When an Sn atom occupying an Ru site in amorphous Ru46W28N26 (average over sites) is calculated with RPBE on r²SCAN geometries (remark: not checked against measurements; a learned potential made the glass; only 1 site gave a value; sites were chosen for an easy hop of the host's atom), the solute–vacancy binding energy for an adjacent Ru vacancy (positive = attraction) is 0.63 eV.